crystal  space group  theory  remark  Fermi surface area (both spin channels included) [Å⁻²]  Fermi velocity averaged over the Fermi surface [×10⁵ m/s]  Fermi-level DOS per atom [states/(eV atom)]
Pd5ZnP  P4/mmm  LAK  not checked against measurements  20.0  7.02  0.275
WRh3  P63/mmc  DFT-PBEsol  not checked against measurements  30.8  4.21  0.772
vanadium boride V$_{2}$B$_{3}$  Cmcm, orthorhombic  DFT-HSE06  not checked against measurements  29.7  5.29  0.320
intermetallic Ni$_{2}$ZrAl  Fm$\bar{3}$m, cubic  DFT-PBEsol  not checked against measurements; the lattice has imaginary phonons at 295 K in one or more functionals  32.7  3.87  0.801